Formula & Symmetry & System & Functional & Remark & Result \\
\hline
free pair of neutral nickel and tungsten atoms & - & lab energies for Ni on stationary W, classical scattering off the repulsive wall of the lowest electronic state found & scalar-relativistic r2SCAN & not checked against measurements & nuclear stopping cross section per target atom at a projectile energy of 132 eV 193 eV Å²; nuclear stopping cross section per target atom at a projectile energy of 396 eV 384 eV Å²; nuclear stopping cross section per target atom at a projectile energy of 1319 eV 755 eV Å²; nuclear stopping cross section per target atom at a projectile energy of 3958 eV 1280 eV Å² \\
amorphous InGaZnO_x (In/Ga/Zn molar ratio 1/1/4) & - & O atom (bonded to 2 In and 2 Zn at 1.96 to 2.19 Å), non-defective cell, melt-quench realization 3 & LAK on r2SCAN geometries & such values missed their lab check; a learned potential made the glass & electric quadrupole coupling constant C_Q of the O-17 nucleus -2.39 MHz \\
rutile-phase TiO2 containing 2 Al in place of Ti and 1 vacant O site per 16 formula units & - & lowest arrangement found, (100) film at -1% biaxial strain, space group Cm, the ideal rutile cell's axes & r2SCAN+rVV10 & not checked against measurements; the rutile cell can't hold a distortion that may lower it; undoped rutile TiO2 comes out much too soft; includes local shifts around the defects & mean polar off-centring of titanium along the a axis 0.035 Å; mean polar off-centring of titanium along the b axis 0.033 Å; avg. Ti polar shift ∥ c 0.000 Å; polarization estimated from nominal ionic charges 7.7 μC/cm² \\
Te-doped 3C-SiC (F-43m) with 3.12% of the Si sites substituted (1.5×10²¹ cm⁻³) & - & neutral dopants in a periodic supercell, lattice constants fixed at the undoped r2SCAN values, -43m site symmetry, without SOC & TASK on r2SCAN geometries & not checked against measurements; another form is close in energy, and other methods may prefer it & Fermi level position above the CBM (pristine host, same electron density, compensating jellium) 1.041 eV \\
initially bare NiO(100), after replacing 2.9 O per nm² by 2 Cl each & - & reaction O(surface) + Cl2(g) → 2 Cl(surface) + 1/2 O2(g), 1.38 nm² cell & rev-vdW-DF2//r2SCAN+rVV10 & not checked against measurements; a rebuilt layer, which a real surface needn't reach & mean ΔE_rxn from zero up to this coverage -0.96 eV \\
interstitial H in amorphous In-Ga-Zn oxide (In:Ga:Zn = 3:1:1) & - & 168-atom sample no. 4 & HISS + transition-state theory with r2SCAN prefactors & a learned potential made the glass; the activation energy is too high, to judge by measurements; the highest saddle's energy is only estimated & activation energy for defect diffusion (charge +1, 100–400 °C) 1.10 eV; log₁₀(D₀ / cm² s⁻¹) for charge state +1, 100–400 °C -1.6 \\
Ag & Fm-3m & Ru substituting for Ag at an intrinsic stacking fault (ISF) on (111) & r²SCAN & - & magnetic moment of Ru at the site nearest the fault plane 1.50 Bohr magnetons; local magnetic moment on Ru in the bulk-like region away from the fault 1.62 Bohr magnetons \\
vapor-phase conversion of Ru(CH2CHCHCH2)(CO)2 into RuH(CH2CHCHCH2)(SiHCl2)(CO)2 via SiH2Cl2 oxidative addition & - & - & transition-state theory with Eckart tunneling on ωB97M-V//ωB97X-D3(BJ) & this method missed its lab check on rates; a far lower saddle may exist; may be far slower at low pressure & log10 k_HPL at 100 °C (k in cm³/molecule/s) -17.9; log10 k_HPL at 200 °C (k in cm³/molecule/s) -17.3; log10 k_HPL at 300 °C (k in cm³/molecule/s) -16.9; log10 k_HPL at 400 °C (k in cm³/molecule/s) -16.6 \\